An O atom (bonded to 2 In and 2 Zn; 3.61 Å from the defect) at an O vacancy holding one H (charge +1; as H on metal; the missing O was bonded to 2 In and 2 Zn; nearest metals Zn at 1.7 Å, In at 2.0 Å, In at 2.6 Å, Zn at 2.8 Å and Zn at 3.0 Å) in amorphous In-Ga-Zn oxide (In:Ga:Zn = 5:1:6) was studied in DFT (r2SCAN) (remark: such values missed their lab check; a learned potential made the glass), where its quadrupole coupling C_Q of ¹⁷O equals 1.95 MHz and its field-gradient asymmetry η equals 0.38.
Within TASK, a Ge vacancy near the interface of GeO2 on Ge(001) (3.5 Å into the Ge from interface 1, at a site bonded to 4 Ge) (remark: one site in one model; not converged with the cell's size; the same calculation in HSE06 missed its lab check) is found to have a transition level above valence band of Ge (-2/-3) of 0.72 eV.
Within DFT (r2SCAN), an O atom (bonded to 2 Ga and 1 Zn; 3.51 Å from the defect) at interstitial H (charge +1; as a hydroxyl; nearest metals Ga at 2.4 Å, Ga at 2.6 Å, Zn at 2.6 Å, Ga at 2.6 Å and Zn at 3.2 Å) in amorphous oxide of Ga and Zn in the atomic ratio 2:1 (remark: such values missed their lab check; a learned potential made the glass) is found to have a quadrupole coupling C_Q of ¹⁷O of 3.38 MHz and a field-gradient asymmetry η of 0.10.
Within HSE06 ΔSCF, an O atom (bonded to 4 In at 2.08 to 2.21 Å; 2.0 Å from the defect's centre; 3.8 Å into the amorphous In2O3 from the interface) at an O vacancy (charge +2; 2.6 Å into the amorphous In2O3 from the interface) in a stack of amorphous HfO2 on an amorphous In2O3 substrate (remark: atoms' shifts narrowly missed their lab check; one small model of the interface; includes a wider rearrangement of the stack) is found to have a core-level O 1s binding-energy shift (relative to the same atom without the defect) of 0.94 eV.